compound & case & theory & remark & result \\
\hline
O_i defect in amorphous In-Ga oxide, cation ratio In:Ga = 1:5 & - & HISS & a learned potential made the glass; not checked against measurements, and a related check on crystals missed & spread (1σ) of the 0/-2 defect transition level over sites 0.23 eV; standard deviation across defect sites of the 0/-2 thermodynamic transition level measured from the valence band edge 0.25 eV \\
Mo(110) slab with a p(2×1) array of O adatoms in threefold-coordinated hollows (½ monolayer) & surface Mo atom (bonded to O and 10 Mo, and to Cl of the adsorbate; 1.1 Å below the adsorbate-free surface's top heavy atom; one of 2 alike) beside reacted BCl3 (split into BCl2 (on Mo and O) and Cl (on Mo)), areal coverage of 0.89 per square nanometer & r2SCAN ΔSCF on r2SCAN+rVV10 geometries & its lab check passed, but had no case like this; other products may be lower & binding energy of the Mo 3d5/2 photoemission line (zero at the Fermi level, calibrated using one measured line) 228.05 eV; Mo 3d5/2 relative binding energy (substrate line set to zero) 0.15 eV; Mo 3d5/2 CLS in the initial-state approximation, relative to the substrate peak 0.29 eV; relaxation contribution to the Mo 3d5/2 chemical shift with respect to the substrate peak -0.14 eV \\
InGaZnO$_4$ in the amorphous state & Zn atom (bonded to 4 O at 1.93 to 2.10 Å), defect-free quenched configuration #4 & r2SCAN & such values missed their lab check; a learned potential made the glass & ⁶⁷Zn quadrupolar coupling constant C_Q -17.6 MHz; η (EFG) 0.14 \\
rutile-phase TiO$_2$ containing 1 Ba in place of Ti and 2 F in place of O per 16 formula units & most stable of the configurations considered, sp. gr. P1, a ≤ b (ideal rutile axes), single domain at 0 K, cell fixed at its stress-free shape and volume & r2SCAN+rVV10 with PBEsol's Born charges and ε∞ & this method missed its lab check; the rutile cell is partly reconstructed; the rutile cell can't hold a distortion that may lower it; undoped rutile TiO2 comes out much too soft & static relative permittivity ε$_r$ (lowest principal value) 56.9; second-largest principal static dielectric constant 87.2; highest principal value of the static permittivity tensor 196 \\
amorphous HfO$_2$ bearing 6.7 OH groups per square nanometer & surface Hf atom (bonded to 6 O, and to N of the adsorbate; 3.2 Å below the adsorbate-free surface's top heavy atom) beside intact adsorbed trimethyl(pyrrolidino)silane, areal coverage of 0.84 per square nanometer & r2SCAN ΔSCF on r2SCAN+rVV10 geometries & its lab check passed, but had no case like this; one small patch, and a learned potential made the glass; less sure for a transition metal in a compound & Hf 4f7/2 relative binding energy (substrate line set to zero) 0.29 eV; Hf 4f7/2 CLS in the initial-state approximation, relative to the substrate peak 0.29 eV; relaxation contribution to the Hf 4f7/2 chemical shift with respect to the substrate peak 0.00 eV \\
adsorbed HCHO on Ni–Si-terminated NiSi(010) (lattice constants ordered b < a < c) & - & detailed balance with unit sticking on rev-vdW-DF2 & this method missed its lab check on binding energies & desorption rate constant at 200 °C, log10(k/s⁻¹) -7.0; desorption rate constant at 300 °C, log10(k/s⁻¹) -2.8; desorption rate constant at 400 °C, log10(k/s⁻¹) 0.1 \\
bare (0001) face of ruthenium & reaction [C6H13S]* + HfCl4 → Cl* + [C6H13S]HfCl3 at a full inhibitor layer of hexanethiol (bound by HexSH → C6H13S* + ½ H2; 5.7 per nm²), cell footprint 1.57 nm², gas pressure set to 10 Pa & transition-state theory on rev-vdW-DF2//r2SCAN+rVV10 & not checked against measurements; from a constrained structure, not a true saddle; the top may be a constrained point on the way into the layer; with estimated vibrations & activation energy of the reaction from the adsorbed state, from the local Arrhenius slope at 250 °C 3.02 eV; common logarithm of the forward reaction rate coefficient (per second, from the adsorbed state) at 250 °C -17.0; log10 of the reactive sticking coefficient at 250 °C -32.1 \\
N on O's site in amorphous Ga-Zn oxide (Ga:Zn = 1:5) & at an O site originally bonded to Ga at 1.82 Å, Ga at 1.84 Å, Zn at 1.98 Å & DD-PBE0 & a learned potential made the glass; not checked against measurements, and a related check on crystals missed; one site in one model & (1+/1-) thermodynamic transition level below the conduction band edge 2.28 eV; (1+/1-) thermodynamic transition level above the valence band edge 1.30 eV \\